compound; system; theory; remark; result
O_i near the a-HfO2/a-In2O3 interface; 1.7 Å into the amorphous HfO2 from interface 2, bonded to 2 In + 1 O at charge +2, bonded to 2 Hf + 1 In at charge -2; HISS; "one site in one model; not converged with the cell's size; its depth differs with its charge; the same calculation in HSE06 missed its lab check"; transition level above valence band of amorphous In2O3 (+2/0) 2.10 eV
P diffusion along the Σ = 5 symmetrical [001] tilt boundary on the (210) plane in body-centred cubic Mo; -; DFT-PBEsol; "the same calculation in r2SCAN missed its lab check; may depend on the cell's width"; energy of the P interstitial or interstitialcy above the most stable state of P there 1.20 eV
zinc-blende aluminum arsenide; Be incorporated on the Al sublattice next to Be incorporated on the Al sublattice (Be_Al–Be_Al), most stable geometry for each charge state; DFT-HSE06; not checked against measurements; "transition level above the valence band top at a hydrostatic volume change of -1.5% (0/-1) 0.270 eV; transition level above the valence band top at a hydrostatic volume change of +1.5% (0/-1) 0.374 eV; transition level above the valence band top at -2% biaxial strain in the (001) plane in the most favourable orientation (0/-1) 0.312 eV; transition level above the valence band top at -1% strain under uniaxial stress along [110] in the most favourable orientation (0/-1) 0.297 eV; transition level above the valence band top at +1% strain under uniaxial stress along [110] in the most favourable orientation (0/-1) 0.358 eV"
tungsten disilicide; (320) facet, C11b structure type, stepped surface vicinal to (110), no reconstruction; LDA on rescaled PBEsol geometries; not checked against measurements; surface energy 2.77 J/m2
monolayer CuInP2Se6 in the CuInP2S6 structure; under +1% biaxial strain, relaxed from a polar initial structure, polarization up; DFT-PBEsol; the same calculation in r2SCAN+rVV10 missed its lab check; height of the mobile cation above the layer's middle 1.297 Å
amorphous Ga-Zn oxide (Ga:Zn = 5:1); "O atom (bonded to 2 Ga and 1 Zn; 3.71 Å from the defect) at interstitial H (charge +1; as a hydroxyl; nearest metals Ga at 2.3 Å, Zn at 2.3 Å, Ga at 2.7 Å, Ga at 3.0 Å and Ga at 3.6 Å)"; DFT-r2SCAN; "such values missed their lab check; a learned potential made the glass"; "quadrupole coupling C_Q of ¹⁷O 4.49 MHz; field-gradient asymmetry η 0.57"
otherwise H-covered InN(0001)-2×2 with N adatoms; reaction C2H5* + H* → C2H6(g) (recombinative desorption) at an adatom and the nearest rest atom (N-C2H5 and In-H), 1.30 nm² cell; transition-state theory on HSE06-D3(BJ)//r2SCAN+rVV10; r2SCAN+rVV10 missed its lab check on barriers; "log10 of the rate constant of crossing the barrier in s⁻¹ (400 °C) -16.8; log10 of the rate constant of crossing the barrier in s⁻¹ (550 °C) -11.1; log10 of the rate constant of crossing the barrier in s⁻¹ (700 °C) -7.2"
gaseous Ga(C5Me5); name: (pentamethylcyclopentadienyl)gallium; G0W0@ωB97X-D3(BJ)//ωB97X-D3(BJ); not checked against measurements; "binding energy of occupied level 2 (counted from the highest, with levels of like energy grouped) 8.3 eV; binding energy of occupied level 3 (counted from the highest, with levels of like energy grouped) 11.6 eV; binding energy of occupied level 4 (counted from the highest, with levels of like energy grouped) 12.5 eV; binding energy of occupied level 5 (counted from the highest, with levels of like energy grouped) 12.7 eV; binding energy of occupied level 6 (counted from the highest, with levels of like energy grouped) 13.3 eV; binding energy of occupied level 7 (counted from the highest, with levels of like energy grouped) 13.9 eV"